| formula | symmetry | system | expt. | method | remark | result |
|---|---|---|---|---|---|---|
| (100)-oriented Mo2N surface | Pmmn, #59 | 4.3 Å thick film | bulk Mo2N (phase not stated): band gap 0 eV (a metal, no gap) | DFT (r2SCAN) | - | calculated band gap 0.00 eV |
| KBH4 | P42/nmc | (001) surface, 6.5 Å film | - | DFT-PBEsol | - | electron affinity 0.84 eV |
| InIr2Sc | P4/mmm, #123 | - | - | DFT (r2SCAN) | - | lattice constant a 4.340 Å; lattice constant c 3.505 Å |
| NbO14TaY6 | C2/m, #12 | neutral niobium self-interstitial, supercell size: 44 atoms | - | DFT (r2SCAN) | - | calculated widest gap near the Fermi level 2.059 eV; calculated gap between filled and empty levels 1.136 eV |
| (10-10)-oriented Br6Cs2MnSr surface | P-3m1, #164 | 13.3 Å thick film | - | HISS | - | electron affinity 1.48 eV |
| Al3As6B2In | P1, #1 | mercury substitutional on boron (site 1 of 2), 1 in every 4 substituted | - | AM05 | doubtful: it includes the strain energy of another functional's geometry | substitution energy -0.94 eV |
| AgNiSe3 | - | film, in (010) orientation,, ≈12-Å-thick layer with the outermost Se substituted by Te, indices in the ordered crystal's lattice basis | - | DFT (r2SCAN) | - | density of states within about 0.2 eV of the Fermi level 0.695 states/eV per atom |
| (010)-oriented Mo8NbW3 surface | Cmmm, #65 | 9.4 Å thick film | - | hybrid DFT (HSE06) | - | calculated band gap 0.00 eV |
| PSbSnZn | Cc, #9 | sulfur substitutional on phosphorus, 1 in every 8 substituted | - | hybrid DFT (HSE06) | - | calculated widest gap near the Fermi level 0.431 eV; calculated gap between filled and empty levels 0.000 eV |
| AlIn6P7 | Cm, #8 | - | - | r²SCANh | - | calculated widest gap near the Fermi level 1.803 eV; calculated gap between filled and empty levels 1.803 eV |
| KAcSeTe | R3m | neutral Ac-on-K antisite, 28-atom cell | - | SCAN+rVV10 | doubtful | net spin moment of the cell 0.274 μB; largest spin moment on one atom 0.035 μB |
| GaRhTiV | F-43m, #216 | - | - | MACE-MPA-0 (machine-learned potential) | - | lowest optical phonon at the zone centre (negative if imaginary) 189.6 cm⁻¹ |